Computed values

r2SCAN run on Sc₂CrGa₃ (P6₃/mmc) finished: real part of the dielectric function at 633 nm = 1.2, imaginary part of the dielectric function at 633 nm = 21
r2SCAN run on Ca3RhC4 (C2/m) finished: real part of the dielectric function at 633 nm = 5.6, imaginary part of the dielectric function at 633 nm = 7.0
r2SCAN run on Li₂Rh (P6/mmm) finished: real part of the dielectric function at 633 nm = -1.5, imaginary part of the dielectric function at 633 nm = 25
r2SCAN run on Mg₂Zn (P6̄2m) finished: real part of the dielectric function at 633 nm = -35, imaginary part of the dielectric function at 633 nm = 21
r2SCAN run on CaLaPd₅P₂ (P4/mmm) finished: real part of the dielectric function at 633 nm = -4.0, imaginary part of the dielectric function at 633 nm = 19
r2SCAN+rVV10 run on BaSrZn2Bi4 (I4mm) finished: real part of the dielectric function at 633 nm = 11, imaginary part of the dielectric function at 633 nm = 9.1
r2SCAN run on BaMgRuGa₂ (P4/mmm) finished: real part of the dielectric function at 633 nm = 12, imaginary part of the dielectric function at 633 nm = 9.7
r2SCAN run on Y₃Au₂Zn₂Si₄ (Immm) finished: real part of the dielectric function at 633 nm = 4.3, imaginary part of the dielectric function at 633 nm = 19
r2SCAN run on La5Cu4P4O4Cl2 (I4/mmm) finished: real part of the dielectric function at 633 nm = 9.9, imaginary part of the dielectric function at 633 nm = 2.7
r2SCAN run on LaRhIn (P6̄2m) finished: real part of the dielectric function at 633 nm = 4.4, imaginary part of the dielectric function at 633 nm = 20
r2SCAN+rVV10 run on Y₈CAs₃Te₄ (R3̄m) finished: real part of the dielectric function at 633 nm = 9.0, imaginary part of the dielectric function at 633 nm = 5.7
r2SCAN run on Mg₅Rh₄Ag (P4/mmm) finished: real part of the dielectric function at 633 nm = -10, imaginary part of the dielectric function at 633 nm = 14
r2SCAN run on Hf8Pd3Zn (P4/mmm) finished: real part of the dielectric function at 633 nm = -0.90, imaginary part of the dielectric function at 633 nm = 26
r2SCAN run on ZrIr₃B₄ (P6₃/m) finished: real part of the dielectric function at 633 nm = 15, imaginary part of the dielectric function at 633 nm = 20
r2SCAN run on LaNi₂Si₂ (I4/mmm) finished: real part of the dielectric function at 633 nm = 3.6, imaginary part of the dielectric function at 633 nm = 12
r2SCAN run on Ta₄CoCu (P4/mcc) finished: real part of the dielectric function at 633 nm = 0.46, imaginary part of the dielectric function at 633 nm = 23